crystal  space group  case  theory  remark  result
Cu<sub>2</sub>O(100) model of the Cu native oxide, with 5.6 bridging OH sites per nm²  -  reaction O-H* + HfCpCl3 → O-Hf(C5H5)Cl2* + HCl (HfCpCl3 = trichloro(cyclopentadienyl)hafnium), 1.43 nm² cell, gas at 10 Pa  transition-state theory on optB88-vdW//r2SCAN+rVV10  r2SCAN+rVV10 missed its lab check on sticking probabilities  base-10 logarithm of the reverse rate coefficient in s⁻¹ at 250 °C 9.2; log10 γ (γ = reaction probability per collision) at 250 °C -0.2
ClO + F⁺ + 2e⁻ channel in the electron ionization of gas-phase ClOF  -  -  CCSD(T)//ωB97X-D3(BJ)  not checked against measurements  thermodynamic threshold energy at 0 K 18.87 eV
lead at the Σ7 (321)[-111] symmetric tilt grain boundary in fcc aluminum  -  substituting for Al 2.1 Å from the boundary plane, one solute atom per 1.19 nm²  r²SCAN  this method missed its lab check  solute segregation energy, referenced to a substitutional site in bulk Al (negative values favour segregation) -0.76 eV
an O vacancy with added N near the interface of amorphous HfO2 on amorphous InGaZn4O7  -  0.2 Å into the amorphous HfO2 from interface 1  TASK  one site in one model; the glass itself may hold the carrier; includes a wider rearrangement of the stack; the same calculation in HSE06 missed its lab check  +3/+2 CTL referenced to the VBM of amorphous InGaZn<sub>4</sub>O<sub>7</sub> 0.30 eV; +1/-1 CTL referenced to the VBM of amorphous InGaZn<sub>4</sub>O<sub>7</sub> 0.92 eV
SiO<sub>2</sub> (nitrided) on SiC (4H polytype, polar planes)  -  C atom (bonded to 4 Si at 1.78 to 1.88 Å; 3.5 Å from the defect's centre; 1.6 Å into the 4H-SiC from the interface at the Si face (0001) of 4H-SiC) at interstitial H (charge +1; 1.6 Å into the amorphous SiO2 from the interface at the Si face (0001) of 4H-SiC) in a stack  PBEsol ΔSCF on HSE06 geometries  atoms' shifts narrowly missed their lab check; one small model of the interface  ΔE<sub>B</sub>(C 1s) relative to the same atom in the defect-free system 1.39 eV; C 1s chemical shift due to initial-state effects, relative to the same atom in the defect-free system 1.50 eV; final-state relaxation contribution to the C 1s BE shift vs. the same atom with no defect -0.11 eV
the gas-phase reaction Rh(CO)3 → Rh(CO)2 + CO  -  -  a collision-limit estimate on PBE0-D3(BJ)  not checked against measurements  log10 of an upper bound on the high-pressure rate constant in s⁻¹ at 200 °C 1.8; log10 of an upper bound on the high-pressure rate constant in s⁻¹ at 300 °C 4.6; log10 of an upper bound on the high-pressure rate constant in s⁻¹ at 400 °C 6.5
IrO<sub>3</sub> adsorbate on Ir(111)  -  -  rev-vdW-DF2  this method missed its lab check on binding energies  harmonic Gibbs free energy of adsorption at 10 Pa and 200 °C -1.75 eV; harmonic Gibbs free energy of adsorption at 10 Pa and 300 °C -1.47 eV; harmonic Gibbs free energy of adsorption at 10 Pa and 400 °C -1.19 eV
zirconium disilicide  Cmcm  (010) face, outer planes as cut: Si/Zr/Si2/Zr at depths of 0.0/0.8/2.9/5.0 Å, axes: 3.7 × 14.8 × 3.7 Å  r2SCAN+rVV10//rev-vdW-DF2  not checked against measurements  surface energy per unit area 2.04 J/m^2